Simulation summary

| Formula | Symmetry | Functional | Remark | Theoretical electronic band gap [eV] |
|---|---|---|---|---|
| CmTe2O5Br | I4/mmm | HSE | - | 3.61 |
| rhombohedral Zn6InGa12 | R-3m | r²SCAN | - | 0.00 |
| tetragonal Hf2ZrNi4Bi4 | I-42m | HSE | - | 0.67 |
| rhombohedral CaAuBi | R3m | HSE | - | 0.00 |
| monoclinic LiNb7O12 | P21/c | HSE | - | 0.64 |
| monoclinic MnVO4 | C2/m | HSE | - | 2.84 |
| CsRbBeI4 | P21/m | HSE | - | 5.03 |
| tetragonal Ba2LaTeO6 | I4/m | HSE | - | 0.00 |
| orthorhombic CaCo2AsN | Cmcm | HSE | - | 0.00 |
| orthorhombic BaAsSe3 | Pna21 | r²SCAN+rVV10 | - | 0.00 |
| tetragonal K2CuBr5 | I4mm | HSE | - | 0.78 |
| orthorhombic CsBeVO4 | Pnma | HSE | - | 4.84 |
| monoclinic Li3TbBi2S6 | C2/m | HSE | 4f levels left out | 2.63 |
| orthorhombic La2In3Bi3 | Pmmm | r²SCAN+rVV10 | - | 0.00 |
| Zr10GeSb6 | P-31m | r²SCAN | - | 0.00 |
| tetragonal VCuAu2 | P4/mmm | r²SCAN | - | 0.00 |
| monoclinic K2Tl2CrCl6 | C2/m | HSE | - | 3.14 |
| monoclinic Li2P2S6 | C2/m | HSE | - | 2.87 |
| orthorhombic CsNpVO6 | Imma | HSE | - | 1.94 |
| HfTi3N2 | C2/m | HSE | - | 0.00 |
| Bi3FeO7 | P21 | HSE | - | 1.45 |
| tetragonal MgNi5Ga4 | P4/mmm | r²SCAN | - | 0.00 |
| triclinic Rb2WClF6 | P1 | HSE | - | 2.17 |
| rhombohedral KAcPo2 | R-3m | HSE | - | 2.20 |